| Crystal | Space group | System | Functional | Remark | Result |
|---|---|---|---|---|---|
| isolated Co adatom on Ta(110) with 25% Ag in the top layer | - | - | transition-state theory on PBEsol with r²SCAN+rVV10's prefactor | not checked against measurements; functionals disagree on its spin; the added element's arrangement is assumed; the prefactor is assumed, and may be tenfold off | site-exchange rate per path with a top-layer atom, 25 °C 0.059 s⁻¹; site-exchange rate per path with a top-layer atom, 100 °C 33 s⁻¹; site-exchange rate per path with a top-layer atom, 250 °C 46000 s⁻¹; site-exchange rate per path with a top-layer atom, 400 °C 2.5e+06 s⁻¹ |
| tantalum nitride | #189 | Ga dopant on a Ta site, the lowest of the inequivalent sites, rich limits set by the pure elements or spontaneous vacancies, ignoring other compounds | PBEsol on r²SCAN geometries | not checked against measurements; may not be converged with the cell's size | solution energy of Ga under Ta-rich conditions, relative to bulk Ga 3.09 eV; solution energy of Ga under N-rich conditions, relative to bulk Ga 0.40 eV |
| NF3 adsorbed at the bare (10-10) facet of GaN | - | coverage 1.01 per nm², reacted: split into N2 (with N from the surface, on Ga) and 3 × F (on Ga), 3 F-N bonds opened | r²SCAN+rVV10 | not checked against measurements; other products may be lower | energy of reactive adsorption from the gas phase, negative for exothermic adsorption -9.82 eV |
| CH3NNH* → CH3NN* + H* on Pt(111) | - | - | rev-vdW-DF2 | - | length of the breaking N-H bond in the transition state 1.34 Å; modulus of the imaginary harmonic frequency of the transition structure on a rigid slab 980 cm-1; net adsorbate charge at the transition state from Bader analysis -0.10 e; ZPE difference between transition state and initial state -0.18 eV |
| amorphous Ga2O3 | - | Ga atom (bonded to 4 O; 3.31 Å from the defect) at interstitial H (charge -1; as a hydroxyl; nearest metals Ga at 2.4 Å, Ga at 2.4 Å, Ga at 2.9 Å, Ga at 3.3 Å and Ga at 3.4 Å) | LAK on r²SCAN geometries | such values missed their lab check; a learned potential made the glass; metals trap two of the electrons; includes a lasting rearrangement of the glass | gallium-71 quadrupolar coupling C_Q 9.7 MHz |
| amorphous InGaZnO4 surface carrying 6.9 × 10¹⁴ OH/cm² | - | band of the Ga-O stretch of O bonded to Ga and Si (one mode per cell) at the reacting site before the step O-H* + O-SiH2(NHtBu)* → (O)2SiH2* + tBuNH2 (earlier: SiH2(NHtBu)2 binds at O-H and loses NHtBu as tBuNH2), 1.2 nm² cell | DFT (PBEsol) | such values missed their lab check in r2SCAN+rVV10; one small patch, and a learned potential made the glass | harmonic frequency ω 517 cm-1 |
| the reaction Ir(C2H4)2(acac)(g) + 7/2 O2(g) → Ir(s) + 9 CO(g) + 15/2 H2(g) | - | acac: acetylacetonate | ωB97M-V with measured sublimation enthalpies | this method missed its lab check | ΔH_298K for the reaction -7.25 eV |
| niobium carbide | #225 | V_C–N complex, N next to 6 Nb | r2SCAN meta-GGA | rough, from a coarse k-mesh | trace of the relaxation volume tensor -0.6 Å3 |
| CH3CHCHN(CH3)CH3 on θ-CuAl2(101), Al/Cu termination | - | - | detailed balance with unit sticking on rev-vdW-DF2 | this method missed its lab check on binding energies | log10 of the desorption rate constant in s⁻¹ at 200 °C 8.4; log10 of the desorption rate constant in s⁻¹ at 300 °C 9.9; log10 of the desorption rate constant in s⁻¹ at 400 °C 11.0 |
| clean Ge(001)-2×1 | - | reaction Ge2H6(g) → Ge2H5* + H* (dissociative adsorption; Ge2H5 goes to the Sn atom and H to the Ge atom) at neighbouring atoms of two dimers in one row (bare Ge and bare Sn), 2.56 nm² cell | r²SCAN+rVV10 | - | TS distance between the Ge and Sn atoms that become bonded 3.15 Å; TS distance between the H and Ge atoms that become bonded 1.80 Å; TS bond length of the Ge–H bond that is cleaved 1.78 Å; lower bound on the imaginary mode frequency at the first-order saddle point 190 cm-1 |
| clean CoO(100) | - | reaction CoCl2(CO)* + CO(g) → CoCl2(CO)2* at a top Co atom (originally bonded to 5 O), 1.42 nm² cell | HSE06-D3(BJ)//r²SCAN+rVV10 | not checked against measurements; a state is an ion pair, not a neutral adsorbed molecule; a state may be metastable; another spin state is close in energy; its electronic state is in doubt | reaction energy of ligand uptake -0.31 eV |
| V_Si near the SiO2/Si0.75Ge0.25(110) interface (Si0.75Ge0.25 pseudomorphic to Si) | - | 2.9 Å into the Si0.75Ge0.25 from interface 1, at a site bonded to 2 Ge + 2 Si, Fermi level at the VBM of Si0.75Ge0.25, against Si | HISS | one site in one model; the carrier is trapped on other atoms nearby; not checked against measurements | formation energy of the defect with charge q = -1 4.24 eV |
| Σ3 (22-1)/(001)[1-10] asymmetric tilt grain boundary in fcc Cu | - | pulled along its normal at 0 K with the lateral lattice held, 42-site bicrystal 2.5 Å across at its narrowest with boundaries 13 Å apart, 450 eV cutoff, strain counted from the clean bicrystal's length, tension positive | r2SCAN meta-GGA | not fully relaxed | normal stress σ_n (ε = 19.5%) 14.7 GPa; normal stress σ_n (ε = 21%) 14.7 GPa |
| the reaction Rh(EtCp)(cod)* + O* → Rh(cyclo[C(CHCH3)CHCHCHCH])(cod)* + OH* on Rh(211) | - | cod: 1,5-cyclooctadiene | RPBE//rev-vdW-DF2 | an adsorbate's ring lies on the surface, and has nearly left its metal; the barrier may be far too high, as the path may not begin at the reactant's lowest pose | E_TS − E_IS, with the reactants adsorbed separately as the initial state 1.80 eV |
| a-InGaZnO (In:Ga:Zn = 1:4:1) | - | Ga atom (bonded to 4 O; 2.92 Å from the defect) at an O vacancy (charge +2; the missing O was bonded to 1 In, 1 Ga and 1 Zn; nearest metals Ga at 2.4 Å, Zn at 2.6 Å, In at 2.6 Å, Ga at 2.8 Å and Ga at 2.9 Å) | LAK on r²SCAN geometries | such values missed their lab check; a learned potential made the glass | gallium-71 quadrupolar coupling C_Q -25.0 MHz |
| zinc-blende boron nitride | - | S interstitial, in the lowest form on its migration path | HSE06 hybrid DFT | a rival form or path lies close; not checked against measurements | relaxation volume of the defect with charge +2, electron chemical potential at the VBM 19.7 Å3; ΔV_rel (q = +2, E_F = E_C) 20.8 Å3 |
| m-hafnium oxide | - | C dopant on an O site neighboring a La dopant on a Hf site, on the O site with 3 Hf neighbours at a mean 2.08 Å, net spin 0 μB at charge +3 and 1 μB at charge +2 | DD-r²SCAN | it has rearranged away from the named sites; such values missed their lab check | Franck–Condon relaxation energy in charge state +3 after a vertical transition from charge state +2 1.58 eV; S (q = +3, from the q = +2 geometry) 37; effective vibrational energy ħΩ of the charge +3 state along the +3/+2 configuration coordinate 38 meV; Franck–Condon relaxation energy in charge state +2 after a vertical transition from charge state +3 1.39 eV; S (q = +2, from the q = +3 geometry) 32; effective vibrational energy ħΩ of the charge +2 state along the +3/+2 configuration coordinate 39 meV |
| gaseous Ce2(OtBu)8 in the saturated vapor over solid Ce2(OtBu)8 | - | molecular crystal, space group P21/c, 2 formula units per primitive cell | r²SCAN-D4//rev-vdW-DF2 | the same calculation in rev-vdW-DF2 missed its lab check on differences between like compounds; melting and decomposition are ignored; this method overstates metal-organics' vapor pressures, on average over tenfold; a very soft mode may overstate the entropy and pressure | mole fraction at the temperature giving a vapor pressure of 1 Torr 0.0021 |
| N on C's site near the interface of nitrided SiO2 on the polar faces of 4H-SiC | - | 6.4 Å into the 4H-SiC from interface 1, the Si face, (0001), of 4H-SiC against nitrided SiO2 | HSE06 hybrid DFT | one site in one model; shallow levels aren't counted | charge state of lowest formation energy for E_F from E_v to E_c of 4H-SiC 1 e |
| reconstructed α-cristobalite SiO2(101) with NH2, after adsorbing 2.5 HCl per nm² | - | 1.63 nm² cell | r²SCAN+rVV10 | the surface is metastable, as it has a lower form | ⟨q_Bader⟩, added H, CN_N = 1 0.47 e; average H–N bond length of added H bonded to 1 N 1.037 Å |
| a-InGaZnO (In:Ga:Zn = 2:3:1) | - | In atom (bonded to 6 O at 2.16 to 2.28 Å), defect-free, quenched sample 3 | r²SCAN with semicore states | such values missed their lab check, which had only other elements; a learned potential made the glass; the sign means little, as η is near 1 | ¹¹⁵In quadrupolar coupling constant C_Q 176 MHz |
| alpha-alumina | - | Si dopant on an Al site neighboring an Y dopant on an Al site, charge 0, spin 1/2, about C3 symmetry, nucleus: O with 1 Si at 1.71 Å and 3 Al at 1.90 to 2.11 Å, 1.71 Å from the atom with the most spin, mean of 3 alike | DD-PBE0 on HSE06 geometries | this charge is never the stable one | a_iso(¹⁷O) -41.3 MHz; anisotropic part b of the ¹⁷O hyperfine interaction (A∥ = a_iso + 2b) -5.22 MHz; atomic spin population (Voronoi partitioning) 0.030 electrons |
| ordered Hf0.5Zr0.5O2 | #7 | Rh dopant on a Hf site, polar orthorhombic phase, Hf and Zr in alternate (001) planes, charge 0, spin 1/2, about C1 symmetry | DD-PBE0 on HSE06 geometries | - | total net spin on hafnium atoms 0.00 electrons; total net spin on oxygen atoms 0.29 electrons; total net spin on rhodium atoms 0.70 electrons; total net spin on zirconium atoms 0.01 electrons |
| a-InGaZnO (In:Ga:Zn = 5:1:3) | - | In atom (bonded to 6 O; to 7 O without the defect; 2.59 Å from the defect) at interstitial H (charge -1; as a hydroxyl; nearest metals In at 2.5 Å, In at 2.6 Å, In at 2.6 Å, Ga at 2.7 Å and Zn at 3.0 Å) | r2SCAN meta-GGA | not checked against measurements; a learned potential made the glass; it may ionize in a larger cell; metals trap two of the electrons, and in HSE06 such forms are almost never as stable as charge +1; without the cell's charged background, about 0.2 eV higher per unit of positive charge; with the core hole its sign may differ | In 1s BE shift (initial state only) vs. mean In BE of the defect-free film 0.23 eV; initial-state ΔBE(In 1s) vs. the same atom without the defect 0.14 eV |